Computed values

VReSe2S2, isolated sheet, uniaxial strain εyy = -0.5%, y in-plane and ⊥ shortest lattice vector | GGA-PBEsol (remark: doubtful) | valence band maximum below the vacuum level 5.42 eV